Simulation summary

(001) MnAu₅Cu₆ surface (#71), t_film = 17.8 Å; r²SCAN; electronic density of states near the Fermi level (within about 0.2 eV): 0.326 states/eV per atom; spin polarization around the Fermi energy: -11.65 %; maximum spin magnetic moment on a single atom: 4.192 μ_B
NiGeP3 (Cc), (010) surface, 15.8 Å film; r2SCAN+rVV10; electronic density of states near the Fermi level (within about 0.2 eV): 0.277 states/eV per atom
Y₅Pd₄In (#123); N12; electronic density of states near the Fermi level (within about 0.2 eV): 0.618 states/eV per atom
CaTaN₂ (#166); DFT-LDA; electronic density of states near the Fermi level (within about 0.2 eV): 0.334 states/eV per atom; average v_F: 5.765 10⁵ m/s
Ta2RuSi2 (C2/m), (100) surface, 8.6 Å film; r2SCAN-L; electronic density of states near the Fermi level (within about 0.2 eV): 0.756 states/eV per atom
Sc5GeTe4 (I4/m), (100) surface, 13.7 Å film; DFT-LDA; electronic density of states near the Fermi level (within about 0.2 eV): 0.733 states/eV per atom
(11-20) Cu₂Al surface (#164), t_film = 8.2 Å; r²SCAN (remark: doubtful); electronic density of states near the Fermi level (within about 0.2 eV): 0.376 states/eV per atom
CaScAu₄ (#123); r²SCAN; electronic density of states near the Fermi level (within about 0.2 eV): 0.443 states/eV per atom